gas-phase reaction Co(SiH3)(CO)4 → Co(SiH3)(CO)3 + CO; a collision-limit estimate on CCSD(T)//PBE0-D3(BJ) (remark: not checked against measurements; a large T1 diagnostic); log10 of an upper bound on the high-pressure rate constant in s⁻¹ (200 °C) 2.3; log10 of an upper bound on the high-pressure rate constant in s⁻¹ (300 °C) 5.1; log10 of an upper bound on the high-pressure rate constant in s⁻¹ (400 °C) 7.0
wurtzite-type Al$_{0.67}$Sc$_{0.33}$N with gallium substituted on 8.33% of the cation sites, (0001) film, biaxial strain ε = +3%, one quasi-random cation arrangement in an Al$_{28}$Sc$_{16}$Ga$_{4}$N$_{48}$ cell; r2SCAN (remark: the same calculation in r2SCAN+rVV10 missed its lab check); electromechanical coupling kt² 35.9 %
the gas-phase reaction InMe2(dmp) + H2O → InMe2(OH) + NMe2Pr, dmp: 3-dimethylaminopropyl; ωB97M-V//PBE0-D3(BJ) (remark: not checked against measurements; the barrier from the reactants' complex may be much higher); activation enthalpy at 298 K (one step, from separated reactants) 73.9 kJ/mol; Gibbs energy of activation at 298 K and 1 bar (one step, from separated reactants) 120 kJ/mol; Gibbs energy of activation at 500 K and 1 bar (one step, from separated reactants) 152 kJ/mol; Gibbs energy of activation at 700 K and 1 bar (one step, from separated reactants) 183 kJ/mol
wurtzite-type AlN with gadolinium substituted on 25% of the cation sites, zero pressure, one Al$_{36}$Gd$_{12}$N$_{48}$ SQS; LDA (remark: the same calculation in HSE06 missed its lab check; 4f levels left out); calculated band gap (counting any defect levels) 2.67 eV
oxygen vacancy in Ru(0001)/amorphous Al$_{2}$O$_{3}$/Ru(0001) capacitor stack, 3.6 angstrom from the electrode's outer atomic plane at interface no. 2, inside non-crystalline Al$_{2}$O$_{3}$, bonding partners 3 Al, 10.5×10¹³ per square centimetre; HSE06 (remark: one site in one model; run without spin); shortest distance across the vacancy, Al-Al 2.66 Å
CH$_{2}$C/TiSi(210) adsorption system (Si-terminated surface, crystal axes chosen so that b < c < a); optB88-vdW//rev-vdW-DF2 (remark: the same calculation in rev-vdW-DF2 missed its lab check); formation energy (against CH4(g) and H2(g)) 2.19 eV
H$_{3}$PO$_{4}$-assisted hydrolysis of the Si–N bond in the silicon nitride cluster model Si(NH$_{2}$)$_{2}$(OH)-NH$_{2}$ in aqueous solution, 3 extra explicit H2O, [etchant] = 1 M, associative pathway; ωB97M-V/SMD//B3LYP-D4 (remark: this method missed its lab check); electronic energy of the reactant complex relative to the separated reactants -76.6 kJ/mol; electronic energy of the first transition state relative to the separated reactants (Si-O forms) -64.9 kJ/mol; electronic energy of the first intermediate relative to the separated reactants (adduct) -82.2 kJ/mol; electronic energy of the second transition state relative to the separated reactants (2 H transfers) -82.9 kJ/mol; electronic energy of the second intermediate relative to the separated reactants (adduct) -156.7 kJ/mol; electronic energy of the third transition state relative to the separated reactants (Si-N breaks) -111.6 kJ/mol
alpha-Al2O3 in R-3c, interstitial C, net spin 0 μB at charge 0 and 1 μB at charge -1; DD-r²SCAN (remark: a lower electronic state was found; such barriers missed their lab check, and real ones can be far lower); classical capture barrier from the configuration-coordinate curves (electron capture at charge 0) 1.14 eV; Marcus capture barrier (electron capture at charge 0) 0.82 eV; Marcus capture barrier (hole capture at charge -1) 2.28 eV
amorphous In-Zn oxide (In:Zn = 1:1), O atom (neighbours Zn at 1.97 Å (which has 3 O), In at 2.12 Å (5 O), In at 2.23 Å (5 O), In at 2.27 Å (6 O); 2.7 Å from the defect) at an O vacancy (charge +2; the missing O was bonded to 2 In and 2 Zn; nearest metals Zn at 2.3 Å, In at 2.5 Å, In at 2.7 Å, Zn at 3.1 Å and Zn at 3.2 Å); r²SCAN with half a core hole (remark: such values missed their lab check; a learned potential made the glass); shift of the onset of the O K-edge absorption (relative to the same atom without the defect) -0.14 eV; shift of the centroid of the O K-edge absorption (relative to the same atom without the defect) -0.06 eV
Ir(EtCp)(chd) adsorbed on Ir(211) precovered with 1.6 (EtCp) per nm², 1.82 nm² cell, chd: 1,3-cyclohexadiene; rev-vdW-DF2 (remark: this method missed its lab check on clean surfaces); adsorption energy (negative if bound) -3.01 eV
bare Si(100), with buckled dimers (p(2×2)), C atom (bonded to H, N and C; one of 2 alike) of intact adsorbed pyridine, coverage 0.85 per nm²; HSE06 ΔSCF on r²SCAN+rVV10 geometries (remark: not checked against measurements; less sure, as electrons probably drifted into a level that the hole pulls down); core-level C 1s binding-energy shift (relative to C bonded to H, N and C in gaseous pyridine) -0.31 eV
Ru in P6$_{3}$/mmc, freestanding [10-10]-oriented nanowire, 1.15 nm in diameter,, 36 atoms per period; PBEsol on rescaled r²SCAN geometries (remark: this method missed its lab check on elements' work functions); work function 4.56 eV
the gas-phase ligand exchange MoCl5 + AlH3 → MoHCl4 + AlH2Cl; ωB97M-V//ωB97X-D3(BJ) (remark: not checked against measurements); reaction enthalpy at 298 K -117.3 kJ/mol; Gibbs energy of reaction at 100 °C and 1 bar -127.3 kJ/mol; Gibbs energy of reaction at 200 °C and 1 bar -129.7 kJ/mol; Gibbs energy of reaction at 300 °C and 1 bar -132.0 kJ/mol; Gibbs energy of reaction at 400 °C and 1 bar -134.2 kJ/mol
(-111) facet of monoclinic HfO$_{2}$ hydroxylated to 2.3 terminal and 2.3 bridging OH sites per nm², band of the bend of OH bonded to two Hf (the 4th highest in wavenumber of 4 such; one mode per cell) at the reacting site before the step (O)2HfCl2* + H2O → (O)2HfCl(OH)* + HCl (earlier: HfCl4 binds at O-H and loses Cl as HCl, then the grafted group loses Cl as HCl to another O-H), 1.3 nm² supercell; r²SCAN+rVV10 (remark: such values missed their lab check in r2SCAN+rVV10); harmonic wavenumber 730 cm-1; harmonic wavenumber with D in place of H 537 cm-1
gaseous In(tBu)Cl2; PBE0-D3(BJ); dipole moment 4.48 D; HOMO energy -7.62 eV; calculated HOMO-LUMO gap 5.89 eV; zero-point energy 322.2 kJ/mol; standard entropy at 298 K 443 J/(mol K); harmonic wavenumber of the strongest infrared band 3010 cm-1
reaction Ti(N(CH3)2)4* → Ti(N(CH3)2)3* + N(CH3)2* on Al-terminated γ-TiAl(110); rev-vdW-DF2 (remark: this method missed its lab check); activation barrier from the adsorbed reactant 0.07 eV; energy of the transition state relative to the gas-phase reactant -1.51 eV
gas-phase dissociation Me2S2 → CH3SS + CH3, parent molecule: dimethyl disulfide; B2GP-PLYP-D3(BJ)//ωB97X-D3(BJ) (remark: not checked against measurements); bond dissociation energy at 0 K 2.37 eV
SrF$_{2}$(111) surface, top Sr atom (originally bonded to 7 F), surface unit cell of 1.29 nm²; r²SCAN+rVV10; Bader charge of the Sr atom 1.72 e; length of the Sr atom's shortest bond to the surface 2.47 Å
bare W(110), reaction [C2H3O2]* + Ta(NMe2)5 → NMe2* + [C2H3O2]Ta(NMe2)4* (Ta(NMe2)5 = pentakis(dimethylamido)tantalum) at a full inhibitor layer of acetic acid (bound by AcOH → C2H3O2* + ½ H2; 7.4 per nm²), less one molecule per cell,, 1.48 nm² cell; rev-vdW-DF2//r²SCAN+rVV10 (remark: not checked against measurements; from a constrained structure, not a true saddle); transition-state energy (relative to the separated reactants) 7.82 eV; activation barrier (from the adsorbed state) 8.33 eV
4H-SiC(11-20) with H on all other sites, reaction SiCl2(g) → SiCl2* (addition to dangling bonds; one Si atom bonds to the bare site) at a bare Si atom, neighbouring C site occupied by H, cell area 1.07 nm²; r²SCAN+rVV10; length of the new Si-Si bond in the product 2.42 Å
bare Si0.5Ge0.5(100), with buckled dimers (p(2×2)), recoil ejection of Si from the surface, kick along the outward normal to the Si atom, which has 2 Si-Ge and 1 Si-Si bonds to the surface and lies 0.90 Å below the highest atom, 1.22 nm² cell at 0 K, one trajectory after a recoil of 6.718 eV; r²SCAN molecular dynamics; greatest force pulling the Si back 2.72 eV/Å; rise of the Si at the greatest force 0.71 Å; angle of its flight from the normal (as the Si comes clear) 32 degrees; kinetic energy of its lateral motion (as the Si comes clear) 0.06 eV; kinetic energy of the slab (as the Si comes clear) 0.44 eV; largest displacement in the slab (as the Si comes clear) 0.34 Å
gas-phase DEA reaction TiCl$_{3}$(OH) + e⁻ → TiCl$_{2}$(OH) + Cl⁻; PBE0-D3(BJ)//ωB97X-D3(BJ) (remark: not checked against measurements); thermochemical threshold energy at 0 K 0.35 eV
reduced-density amorphous InGaZnO$_{4}$ (ρ = 5.24 g cm⁻³), O atom (bonded to 2 In and 1 Zn; to 2 In and 2 Zn without the defect; 3.75 Å from the defect) at an O vacancy (charge +2; the missing O was bonded to 2 In and 2 Zn; nearest metals Zn at 2.3 Å, In at 2.5 Å, Zn at 3.1 Å, Ga at 3.3 Å and In at 3.3 Å); HSE06 on r²SCAN geometries (remark: such values missed their lab check; a learned potential made the glass); quadrupole coupling C_Q of ¹⁷O 6.00 MHz
SrHfO$_{3}$ (perovskite, 8 f.u. cell, 1 Mg in place of Hf, 2 La in place of Sr), stress-free P1 cell, most stable ordering found, pseudocubic frame with a ≤ b ≤ c; r²SCAN+rVV10 (remark: this method missed its lab check); soft-mode frequency along a 226 cm-1; soft-mode frequency along b 148 cm-1; soft-mode frequency along c 220 cm-1; soft-mode share of the ionic permittivity along a 0.12; soft-mode share of the ionic permittivity along b 0.10; soft-mode share of the ionic permittivity along c 0.09